rhombohedral BaTiO3(11-20)/CuScO2(11-22) | r2SCAN+rVV10 | interfacial dipole shift: -0.95 eV
KF5 [P-1] | r2SCAN meta-GGA | m*h,b: 0.73 m₀
CaFeIr [Imma] | r2SCAN + SOC | μ_orb of Ca (spins ∥ [0 −0.95 1]): 0.000 μB | μ_orb of Fe (spins ∥ [0 −0.95 1]): 0.090 μB | μ_orb of Ir (spins ∥ [0 −0.95 1]): 0.036 μB | orbital magnetic moment of calcium with spins along the a axis: -0.003 μB | orbital magnetic moment of iridium with spins along the a axis: 0.007 μB
Pd3Pt3Sn2 [Pmmm] | r2SCAN meta-GGA | hyperbolic window width: 0.00 eV
CsErP2O7 [P21/c], evaluated at temperature T = 300 K | r2SCAN meta-GGA | cutoff frequency for 50% of the phonon heat transport in 100 nm grains: 50 1/cm
SmRu2 [P63/mmc] | r2SCAN meta-GGA | E_f: -0.23 eV/atom
Te2SO7 [Pmn21], niobium replacing tellurium, at the chemical potential limit most favorable to the defect | r2SCAN+rVV10 with HSE06 band edges (remark: further charges may be stable) | energy of defect formation with the Fermi level at the gap centre: 0.84 eV
CsAg(NO3)2 [C2/m] | r2SCAN shifted to the HSE06 gap | direct absorption edge (α = 10 μm⁻¹): 5.59 eV
Mg3Rh5 [Cmmm] | r2SCAN + SOC | MCA constant: 0.33 MJ/m³ | magnetic anisotropy energy (MAE): 0.24 meV per magnetic atom
La4CoBr5 [C2/m] | r2SCAN+rVV10 | atomic volume: 33.3 Å³/atom
Ca6ON2F3 [C2/m] | r2SCAN meta-GGA | E(VB) − E(VB−1) in the spin channel of the valence-band maximum: 1.72 eV
CaMnO2 [Pmmn] | r2SCAN + SOC | μ_orb of Mn (spins ∥ [0.97 1 0]): 0.002 μB | orbital magnetic moment of manganese with spins along c: 0.002 μB